Computed values

At the r2SCAN+rVV10 level, the reaction RuCpEt(CO)2 → Ru(C5H5)Et(CO)* + CO (RuCpEt(CO)2 = dicarbonyl(cyclopentadienyl)(ethyl)ruthenium) at a full inhibitor layer of acetic acid (bound by AcOH + OH* → C2H3O2* + H2O; 0.7 per nm²) on methylated amorphous SiO2 (a model of SiOCH), with 2.8 Si-CH3 and 1.4 OH per nm² (1.45 nm² cell) (remark: not checked against measurements; one patch of a glass that a learned potential made; the slab may have a lower form) shows a ΔE, separated reactants → adsorbed products of 1.48 eV and a net reaction energy with reactants and products at infinite separation of 1.72 eV.
According to optB88-vdW//rev-vdW-DF2, scission of surface-bound Zn(C2H5)F into surface-bound ZnF and C2H5 on Ru(0001) (remark: this method puts whole depositions too far uphill) has a reaction energy for separately adsorbed reactants and products of -0.45 eV.
According to r2SCAN+rVV10//rev-vdW-DF2, the elementary step cyclo[CH(O)CH2CH2CHCHCH2CH2CH]* → cyclo[CCH2CH2CHCH(O)CH2CH2CH]* + H* on the Ir(211) surface (remark: not checked against measurements) has a reaction energy for separately adsorbed reactants and products of -0.81 eV.
According to rev-vdW-DF2, the dissociation of adsorbed CH3NCH into adsorbed CH3NC and H on Mo(321) (remark: not checked against measurements) has a reaction energy for separately adsorbed reactants and products of -0.43 eV.
At the rev-vdW-DF2 level, the reaction Al(CH3)F* → Al(CH3)* + F* on Rh(211) (remark: this method puts whole depositions too far uphill) shows a reaction energy for separately adsorbed reactants and products of 0.37 eV.
At the ωB97M-V//r2SCAN+rVV10 level, the reaction O-H* + (O)2Hf(NMe2)2* → (O)3Hf(NMe2)* + HNMe2 (later ligand exchange; following O-H* + Hf(NMe2)4 → O-Hf(NMe2)3* + HNMe2 and then O-H* + O-Hf(NMe2)3* → (O)2Hf(NMe2)2* + HNMe2; the grafted Hf is bonded to three O of the surface) on hydroxylated monoclinic HfO2(001) surface with a bridging OH density of 7.6 nm⁻² (1.06 nm² cell) (remark: not checked against measurements; may be largely strain) shows a reaction energy to the separated products of 0.92 eV, a ΔE(ads. products), pre-desorption reaction energy of -0.31 eV and a desorption energy of the gas-phase product of 1.23 eV.